Q: What does transition-state theory on optB88-vdW//r²SCAN+rVV10 give for the reaction [C4H9S]* + GaMe3 → Me* + [C4H9S]GaMe2 (GaMe3 = trimethylgallium) at a full inhibitor layer of butanethiol (bound by BuSH → C4H9S* + ½ H2; 5.6 per nm²), less one molecule per cell, on pristine (100) surface of TiN (1.78 nm² surface unit cell, gas-phase pressure of 10 Pa) (remark: not checked against measurements; in the adsorbed product the ligand only bridges to the surface; the reference layer relaxed to a lower form; the separated products may be too high; with estimated vibrations)?
A: The Arrhenius activation energy for desorption of the gaseous product at 250 °C is 1.51 eV and the base-10 logarithm of the product desorption rate constant in s⁻¹ at 250 °C is 5.9.

Task: estimate the transition-state theory on optB88-vdW//r²SCAN+rVV10 result for tricarbonyl(trimethylenemethane)ruthenium adsorbed on a full inhibitor layer of phenol (bound by phenol + OH* → C6H5O* + H2O; 4.1 per nm²), less one molecule per cell, on amorphous SiO2 with 4.1 OH/nm² (1.45 nm² surface unit cell, gas-phase pressure of 10 Pa) (remark: not checked against measurements; one patch of a glass that a learned potential made; the slab has a lower form; with estimated vibrations).
Answer: log10 of the equilibrium fractional coverage by the intact molecule at 250 °C, ignoring reactions -6.7

Q: What does rev-vdW-DF2//r²SCAN+rVV10 give for (cyclopentadienyl)tris(dimethylamido)hafnium adsorbed on a full inhibitor layer of octylphosphonic acid (bound by OctPO3H2 + OH* → PC8H17O3* + H* + H2O; 5.0 per nm²), less one molecule per cell, on amorphous HfO2 with 6.7 OH/nm² (1.19 nm² of surface per supercell) (remark: not checked against measurements; one patch of a glass that a learned potential made; the reference layer relaxed to a lower form)?
A: The molecular adsorption energy (negative if bound) is -0.72 eV.

Task: estimate the transition-state theory on r²SCAN+rVV10 result for the reaction Si(OH)(OtBu)3 → Si(OH)(OtBu)2* + OtBu* (Si(OH)(OtBu)3 = tris(tert-butoxy)(hydroxy)silane) at a full inhibitor layer of (dimethylamino)trimethylsilane (bound by SiMe3(NMe2) → SiC5H14N* + ½ H2; 2.0 per nm²) on bare Mo(110) (1.54 nm² cell, gas at 10 Pa) (remark: not checked against measurements; a higher saddle may lie on the way; from a constrained structure, not a true saddle; the inhibitors move aside, over an unknown barrier; with estimated vibrations).
Answer: lg(A/s⁻¹) for the forward reaction of the adsorbed reactant, T = 250 °C 11.8 and log10 of the surface reaction rate constant relative to the adsorbed state, k in s⁻¹, T = 250 °C -22.2

Q: What does transition-state theory on HSE06-D3(BJ)//r²SCAN+rVV10 give for bis(ethylcyclopentadienyl)ruthenium adsorbed on a full inhibitor layer of 3-hexyne (bound by hexyne + H* → C6H11*; 2.7 per nm²), less one molecule per cell, on amorphous MoO3 surface bearing 4.1 OH groups per square nanometer, a model of the native oxide on Mo metal (1.46 nm² surface unit cell, gas-phase pressure of 10 Pa) (remark: not checked against measurements; one patch of a glass that a learned potential made; with estimated vibrations)?
A: The log10 of the equilibrium fractional coverage by the intact molecule at 250 °C, ignoring reactions is -7.1.

Task: estimate the transition-state theory on ωB97M-V//r²SCAN+rVV10 result for SiHCl3 adsorbed on H-capped germanium (100)-(2×1) surface, one H on each atom of the dimers (1.28 nm² of surface per supercell) (remark: not checked against measurements).
Answer: log10 of the molecular desorption rate constant in s⁻¹ at 150 °C 12.3

Task: estimate the transition-state theory on rev-vdW-DF2//r²SCAN+rVV10 result for bis(ethylcyclopentadienyl)ruthenium adsorbed on a full inhibitor layer of (dimethylamino)dimethyl(3,3,3-trifluoropropyl)silane (bound by SiMe2(C2H4CF3)(NMe2) → SiC7H15NF3* + ½ H2; 1.9 per nm²), less one molecule per cell, on clean Ru(0001) (1.57 nm² surface unit cell, gas-phase pressure of 10 Pa) (remark: not checked against measurements; with estimated vibrations).
Answer: log10 of the equilibrium fractional coverage by the intact molecule at 250 °C, ignoring reactions 0.0

Task: estimate the transition-state theory on r²SCAN+rVV10 result for trichloro(cyclopentadienyl)hafnium adsorbed on a full inhibitor layer of aniline (bound by aniline → C6H6N* + ½ H2; 2.7 per nm²), less one molecule per cell, on clean W(110) (1.48 nm² surface unit cell, gas-phase pressure of 10 Pa) (remark: not checked against measurements; with estimated vibrations).
Answer: log10 of the equilibrium fractional coverage by the intact molecule at 250 °C, ignoring reactions 0.0

Q: What does transition-state theory on r²SCAN+rVV10 give for bis(ethylcyclopentadienyl)ruthenium adsorbed on a full inhibitor layer of 1,2-ethanedithiol (bound by ethanedithiol → C2H5S2* + ½ H2; 6.1 per nm²), less one molecule per cell, on bare Cu(111) (1.48 nm² cell) (remark: not checked against measurements; the reference layer relaxed to a lower form; with estimated vibrations)?
A: The Arrhenius E_des for intact molecular desorption at 250 °C is 0.72 eV, the log10 of the prefactor of molecular desorption in s⁻¹ at 250 °C is 18.2, the log10 of the molecular desorption rate constant in s⁻¹ at 150 °C is 9.6, the log10 of the molecular desorption rate constant in s⁻¹ at 250 °C is 11.3 and the log10 of the molecular desorption rate constant in s⁻¹ at 350 °C is 12.4.

Task: estimate the transition-state theory on HSE06-D3(BJ)//r²SCAN+rVV10 result for the reaction N-H* + MoCp2H2 → N-MoH(C5H5)2* + H2 (MoCp2H2 = bis(cyclopentadienyl)dihydridomolybdenum) at a full inhibitor layer of acetic acid (bound by AcOH + NH2* → C2H3O2* + NH3; 4.3 per nm²), less one molecule per cell, on amorphous Si3N4 surface with 4.3 NH2 nm⁻² and 4.3 NH nm⁻² (1.16 nm² surface unit cell, gas-phase pressure of 10 Pa) (remark: not checked against measurements; a structure isn't fully relaxed; from a constrained structure, not a true saddle; its edge-sharing tetrahedra may be unusually reactive; one patch of a glass that a learned potential made; the slab has a lower form; with estimated vibrations).
Answer: log10 of the surface reaction rate constant relative to the adsorbed state, k in s⁻¹, T = 250 °C -21.3

Task: estimate the optB88-vdW//r²SCAN+rVV10 result for the reaction Ta(NMe2)5 → Ta(NMe2)4* + NMe2* (Ta(NMe2)5 = pentakis(dimethylamido)tantalum) on distorted cubic TaN(100), bare (1.54 nm² of surface per supercell) (remark: r2SCAN+rVV10 missed its lab check on barriers; a higher saddle may lie on the way; a structure isn't fully relaxed; its electronic state is in doubt; the adsorbed molecule has a nearly broken bond; the ideal slab's distortion is peculiar to this cell; the saddle covers only part of the step; the saddle may be that of another motion).
Answer: barrier height measured from the adsorbed state 0.13 eV

Q: What does HSE06-D3(BJ)//r²SCAN+rVV10 give for HfCl4 adsorbed on a full inhibitor layer of bis(dimethylamino)dimethylsilane (bound by SiMe2(NMe2)2 + H* → SiC4H12N* + C2H7N; 1.4 per nm²), less one molecule per cell, on native copper oxide modeled as Cu2O(100) with 5.6 bridging OH nm⁻² (1.43 nm² of surface per supercell) (remark: not checked against measurements)?
A: The molecular adsorption energy (negative if bound) is -2.01 eV.